We ran DFT (r2SCAN) on B-doped wurtzite GaN with B on 20.8% of cation sites (stress-free, one quasi-random Ga38B10N48 cell) (remark: not checked against measurements; functionals disagree widely) and found that its kt^2 is 0.0 %.
We ran DFT-LDA on In-doped wurtzite Al0.67Sc0.33N with In on 8.33% of cation sites (stress-free, one quasi-random Al28Sc16In4N48 cell) (remark: the same calculation in r2SCAN+rVV10 missed its lab check) and found that its kt^2 is 22.3 %.
When Zn and Si co-doped wurtzite AlN (16.7% and 16.7% of cation sites, respectively) ((0001) film at +2% biaxial strain, one quasi-random Al32Zn8Si8N48 cell) is calculated with r²SCAN+rVV10 (remark: this method missed its lab check), the kt^2 is 7.5 %.
When Zn and Si co-doped wurtzite Al0.67Sc0.33N (2.08% and 2.08% of cation sites, respectively) (stress-free, one quasi-random Al30Sc16SiZnN48 cell) is calculated with r²SCAN+rVV10 (remark: this method missed its lab check), the kt^2 is 20.8 %.
We ran DFT (PBEsol) on Zn and Si co-doped wurtzite GaN (8.33% and 8.33% of cation sites, respectively) ((0001) film at -2% biaxial strain, one quasi-random Ga40Zn4Si4N48 cell) (remark: not checked against measurements) and found that its kt^2 is 0.6 %.
We ran DFT (r2SCAN) on Ca and Hf co-doped wurtzite GaN (8.33% and 8.33% of cation sites, respectively) (stress-free, one quasi-random Ga40Ca4Hf4N48 cell) (remark: not checked against measurements) and found that its kt^2 is 3.3 %.
We ran r²SCAN+rVV10 on B-doped wurtzite GaN with B on 16.7% of cation sites ((0001) film at +1% biaxial strain, one quasi-random Ga40B8N48 cell) (remark: not checked against measurements; linear only in small fields; linear only in small strains; functionals disagree widely) and found that its kt^2 is 3.3 %.
When wurtzite-type AlN containing Si at 6.25% of cation sites and charge-balancing cation vacancies at 2.08% of cation sites ((0001) film at +2% biaxial strain, one quasi-random Al44Si3N48 cell) is calculated with DFT (r2SCAN) (remark: the same calculation in r2SCAN+rVV10 missed its lab check), the kt^2 is 11.1 %.
We ran DFT (PBEsol) on wurtzite AlN with Sc on 33.3% of the cation sites ((0001) film at 0% biaxial strain, one quasi-random Al32Sc16N48 cell) (remark: the same calculation in r2SCAN+rVV10 missed its lab check) and found that its kt^2 is 24.1 %.
When wurtzite GaN with Sc on 16.7% of the cation sites ((0001) film at +2% biaxial strain, one quasi-random Ga40Sc8N48 cell) is calculated with r²SCAN+rVV10 (remark: not checked against measurements), the kt^2 is 8.7 %.
We ran hybrid DFT (HSE06) on Li and Ti co-doped wurtzite AlN (8.33% and 16.7% of cation sites, respectively) (stress-free, one quasi-random Al36Ti8Li4N48 cell) (remark: the same calculation in r2SCAN+rVV10 missed its lab check) and found that its kt^2 is 12.5 %.
When Mg and Hf co-doped wurtzite AlN (16.7% and 16.7% of cation sites, respectively) ((0001) film at +1% biaxial strain, one quasi-random Al32Mg8Hf8N48 cell) is calculated with DFT (r2SCAN) (remark: the same calculation in r2SCAN+rVV10 missed its lab check), the kt^2 is 23.0 %.
We ran DFT (r2SCAN) on wurtzite AlN with Mg on 12.5% of the cation sites and Zr on 12.5% of the cation sites, with the dopants filling whole columns along c (stress-free, Al36Mg6Zr6N48 cell) (remark: the same calculation in r2SCAN+rVV10 missed its lab check) and found that its kt^2 is 10.5 %.
We ran r²SCAN+rVV10 on Sr and Sn co-doped wurtzite AlN (12.5% and 12.5% of cation sites, respectively) (stress-free, one quasi-random Al36Sr6Sn6N48 cell) (remark: this method missed its lab check) and found that its kt^2 is 4.3 %.
We ran r²SCAN+rVV10 on wurtzite Al0.75Sc0.25N with Y on 8.33% of the cation sites ((0001) film at +2% biaxial strain, one quasi-random Al32Sc12Y4N48 cell) (remark: this method missed its lab check) and found that its kt^2 is 25.6 %.
We ran hybrid DFT (HSE06) on Mg-doped wurtzite ZnO with Mg on 41.7% of cation sites (stress-free, one quasi-random Zn28Mg20O48 cell) (remark: not checked against measurements) and found that its kt^2 is 12.3 %.
We ran DFT (PBEsol) on Y-doped wurtzite Al0.67Sc0.33N with Y on 2.08% of cation sites (stress-free, one quasi-random Al31Sc16YN48 cell) (remark: the same calculation in r2SCAN+rVV10 missed its lab check) and found that its kt^2 is 24.8 %.
When Li and Al co-doped wurtzite ZnO (16.7% and 16.7% of cation sites, respectively) (stress-free, one quasi-random Zn32Li8Al8O48 cell) is calculated with r²SCAN+rVV10 (remark: not checked against measurements), the kt^2 is 10.6 %.
When Y-doped wurtzite GaN with Y on 41.7% of cation sites (stress-free, one quasi-random Ga28Y20N48 cell) is calculated with DFT (r2SCAN) (remark: not checked against measurements), the kt^2 is 13.6 %.
When wurtzite GaN with Ca on 8.33% of the cation sites and Zr on 8.33% of the cation sites (stress-free, one quasi-random Ga40Ca4Zr4N48 cell) is calculated with r²SCAN+rVV10 (remark: not checked against measurements), the kt^2 is 3.8 %.
We ran r²SCAN+rVV10 on wurtzite-type GaN containing Ti at 18.8% of cation sites and charge-balancing cation vacancies at 6.25% of cation sites (stress-free, one quasi-random Ga36Ti9N48 cell) (remark: not checked against measurements) and found that its kt^2 is 3.4 %.
When wurtzite AlN with Ca on 8.33% of the cation sites and Zr on 8.33% of the cation sites ((0001) film at +3% biaxial strain, one quasi-random Al40Ca4Zr4N48 cell) is calculated with DFT (r2SCAN) (remark: the same calculation in r2SCAN+rVV10 missed its lab check), the kt^2 is 19.5 %.
We ran r²SCAN+rVV10 on Li and Sc co-doped wurtzite ZnO (4.17% and 4.17% of cation sites, respectively) (stress-free, one quasi-random Zn44Li2Sc2O48 cell) (remark: not checked against measurements) and found that its kt^2 is 10.5 %.
When B-doped wurtzite AlN with B on 6.25% of cation sites (stress-free, one quasi-random Al45B3N48 cell) is calculated with DFT (PBEsol) (remark: the same calculation in r2SCAN+rVV10 missed its lab check), the kt^2 is 6.7 %.
When Ca and Ge co-doped wurtzite GaN (8.33% and 8.33% of cation sites, respectively) (stress-free, one quasi-random Ga40Ca4Ge4N48 cell) is calculated with DFT (r2SCAN) (remark: not checked against measurements), the kt^2 is 1.7 %.
When Er-doped wurtzite GaN with Er on 41.7% of cation sites (stress-free, one quasi-random Ga28Er20N48 cell) is calculated with r²SCAN+rVV10 (remark: not checked against measurements), the kt^2 is 13.6 %.
We ran DFT (r2SCAN) on Mg-doped wurtzite ZnO with Mg on 33.3% of cation sites (stress-free, one quasi-random Zn32Mg16O48 cell) (remark: not checked against measurements) and found that its kt^2 is 11.7 %.
We ran hybrid DFT (HSE06) on wurtzite Al0.75Sc0.25N with 8.33% Zn on the cation sublattice and 8.33% O on the anion sublattice (stress-free, one quasi-random Al32Sc12Zn4N44O4 cell) (remark: the same calculation in r2SCAN+rVV10 missed its lab check) and found that its kt^2 is 17.8 %.
We ran hybrid DFT (HSE06) on Ca and Si co-doped wurtzite AlN (25% and 25% of cation sites, respectively) (stress-free, one quasi-random Al24Ca12Si12N48 cell) (remark: the same calculation in r2SCAN+rVV10 missed its lab check; functionals disagree widely) and found that its kt^2 is 3.1 %.
We ran DFT (r2SCAN) on wurtzite Ga0.75Sc0.25N with O on 6.25% of the anion sites and compensating vacancies on 2.08% of the cation sites (stress-free, one quasi-random Ga35Sc12N45O3 cell) (remark: not checked against measurements) and found that its kt^2 is 6.8 %.
When hexagonal wurtzite ZnO having Li on 8.33% of its cation sites and compensating vacancies on 4.17% of its O sites (stress-free, one quasi-random Zn44Li4O46 cell) is calculated with DFT-LDA (remark: not checked against measurements), the kt^2 is 8.9 %.
We ran r²SCAN+rVV10 on wurtzite Al0.83Sc0.17N with La on 2.08% of the cation sites (stress-free, one quasi-random Al39Sc8LaN48 cell) (remark: this method missed its lab check) and found that its kt^2 is 12.0 %.